DFT results

| formula | space group | method | result |
|---|---|---|---|
| tetragonal MnTi₂O₆ | I4₁md | r²SCAN+U | modulus of rigidity (G) 121 GPa; modulus of elasticity 309 GPa |
| trigonal In₂WO₆ | P321 | r²SCAN+rVV10 | modulus of rigidity (G) 65 GPa; modulus of elasticity 172 GPa |
| orthorhombic Ni₂RhIn₃ | Cmmm | r²SCAN | modulus of rigidity (G) 55 GPa; modulus of elasticity 143 GPa |
| triclinic C₄P₂F₁₂ | P1̄ | r²SCAN+rVV10 | modulus of rigidity (G) 6 GPa; modulus of elasticity 15 GPa |
| Ba2MoO4 | I4/mmm | r²SCAN | modulus of rigidity (G) 59 GPa; modulus of elasticity 153 GPa |
| triclinic PO | P1̄ | r²SCAN+rVV10 | modulus of rigidity (G) 15 GPa; modulus of elasticity 39 GPa |
| tetragonal Mn₃IrH | P4̄m2 | r²SCAN | modulus of rigidity (G) 74 GPa; modulus of elasticity 188 GPa |
| defect chalcopyrite ZnGa₂Se₄ | - | r²SCAN | modulus of rigidity (G) 28 GPa; modulus of elasticity 69 GPa |
| V6SiC3 | P21/m | r²SCAN | modulus of rigidity (G) 123 GPa; modulus of elasticity 316 GPa |
| orthorhombic Ti₃CrCo₄Si₄ | Pmc2₁ | r²SCAN | modulus of rigidity (G) 113 GPa; modulus of elasticity 281 GPa |
| Mg5SeS4 | I4/mmm | r²SCAN | modulus of rigidity (G) 55 GPa; modulus of elasticity 132 GPa |
| monoclinic V₁₂Si₅O₂₄ | C2 | r²SCAN+U | modulus of rigidity (G) 90 GPa; modulus of elasticity 230 GPa |
| rhombohedral MgSiF₆ | R3̄ | r²SCAN | modulus of rigidity (G) 45 GPa; modulus of elasticity 93 GPa |
| orthorhombic CaPdAs | Pnma | r²SCAN | modulus of rigidity (G) 40 GPa; modulus of elasticity 104 GPa |
| monoclinic K₂Ag₄Te₂Se | C2/m | r²SCAN+rVV10 | modulus of rigidity (G) 12 GPa; modulus of elasticity 32 GPa |
| orthorhombic CdMnGeO₄ | Pnma | r²SCAN+U+rVV10 | modulus of rigidity (G) 37 GPa |